Computed values

1. PbCdSnTe3 (Imm2), (010) surface, 12.6 Å film: sX-LDA computed lowest direct bandgap 0.223 eV
2. CuAl2Se3I (Cm): HSE06 computed lowest direct bandgap 2.416 eV